Task: estimate the PET-OMat-S (machine-learned potential) result for cubic MgFeRhPt (F-43m).
Answer: bulk modulus B0 153 GPa

Q: What does EAM (force field) give for Co5NiCu10 (Amm2)?
A: The bulk modulus B0 is 129 GPa.

Task: estimate the MACE-MPA-0 (machine-learned potential) result for SrCa3MgZn3 (Fmmm).
Answer: bulk modulus B0 26 GPa

Task: estimate the r2SCAN result for tetragonal MnCo₅Zn₂ (I4/mmm).
Answer: bulk modulus B0 159 GPa